[HSE] Co3NiO8 (R-3m), sheet, 1 layer (remark: doubtful): computed band gap = 2.62 eV